First-principles data

| compound | symmetry | case | method | remark | result |
|---|---|---|---|---|---|
| Pb2Sn2ZnS5 | R3m | - | vdW-DF-cx | - | D(E) averaged from about 0.2 eV below to about 0.2 eV above EF 0.031 states/eV per atom |
| Y3CuO | P4/mbm | - | AM05 | - | D(E) averaged from about 0.2 eV below to about 0.2 eV above EF 0.770 states/eV per atom |
| TlCuO2 | P6_3/mmc | - | PBEsol | - | cell volume per atom 15.2 A^3/atom |
| CuAu-ordered Ga2PAs | P-4m2 | +1% biaxial strain in the (001) plane | PET-OMat-S (machine-learned potential) | - | cell volume per atom 22.5 A^3/atom |
| PbCuSeF | P4/nmm | - | PBEsol | - | cell volume per atom 17.8 A^3/atom |
| Pd2Sn | P6_3/mmc | - | r2SCAN | - | cell volume per atom 16.8 A^3/atom |
| CsMg2Cd2As3 | Pmmm | - | SCAN0 | - | calculated bandgap energy 2.07 eV |
| Ga2Al5Bi7 | R3m | - | PET-OMat-S (machine-learned potential) | - | compression modulus 37 GPa |
| Ti4IrAu | P4/mmm | - | PBEsol+DMFT | - | long-time d-shell moment in the paramagnet (maximum over sites) 0.103 μB; maximum instantaneous local moment of a d shell 1.660 μB; quasi-particle mass in units of the bare band mass 1.130 |
| Ag2HgGeTe4 | Pmn2_1 | - | MACE-MPA-0 (machine-learned potential) | - | lowest zone-center optical phonon frequency (negative if imaginary) 23.12 cm⁻¹ |
| Mn2AlGaGe2 | Imma | no spin | PBEsol | - | D(E) averaged from about 0.4 eV below to about 0.4 eV above EF 0.991 states/eV per atom; energy difference ΔE with respect to the ferromagnetically initialised state 179.5 meV per Mn atom |
| ordered ScTe0.5S0.5 | P4/mmm | with the lattice vectors of Sc2TeSe | HSE06 | - | calculated bandgap energy 0.00 eV |
| BaK2GeSSe3 | P1 | - | HSE06 | doubtful | effective mass of electrons 0.34 m₀ |
| YPt2B2C | I4/mmm | [001] axis strained uniaxially by -2% | PBEsol | - | D(E) averaged from about 0.2 eV below to about 0.2 eV above EF 0.358 states/eV per atom; E(ε) − E(0) 4.957 meV per atom; uniaxial stress (tension positive) -5.969 GPa |
| MgHg2STe2 | Cm | - | RS-DDH | - | calculated Eg^dir 0.776 eV |
| CuAl4MnSe8 | R3m | - | PET-OMat-S (machine-learned potential) | - | lowest zone-center optical phonon frequency (negative if imaginary) 74.95 cm⁻¹ |
| NbW6Al | R-3m | - | PBEsol+DMFT | - | calculated bandgap energy 0.00 eV |
| chalcopyrite ZnSnP2 | - | - | PBEsol+D3(BJ) | - | cell volume per atom 21.7 A^3/atom |
| Co2Cu5Ni5 | C2/m | - | PBEsol | - | D(E) averaged from about 0.4 eV below to about 0.4 eV above EF 1.091 states/eV per atom; DOS spin polarization near EF -53.15 %; maximum spin magnetic moment on a single atom 1.728 μB |
| FeCoPd4Cu10 | C2/m | - | PBEsol | - | cell volume per atom 12.3 A^3/atom |
| Mg2AlSbN4 | Pmn2_1 | +1.5% strain along [001], no Poisson relaxation | HSE06 | - | mean nearest-neighbor separation 1.955 Å; shortest bond length from Mg to its first coordination sphere 2.068 Å; longest center-to-vertex distance in the Mg coordination polyhedron 2.129 Å |
| ordered AlAs0.875Sb0.125 | I-42m | - | evGW0@r2SCAN | - | calculated Eg^dir 2.066 eV |
| Fe2GaC | P63/mmc | - | r2SCAN | not the ground state | speed of sound (shear waves, polycrystal) 3.352 km/s; elastic Debye temperature θD 507.6 K |
| Ni6InGaN | P4_2/mmc | - | PET-OMat-S (machine-learned potential) | - | cell volume per atom 11.6 A^3/atom |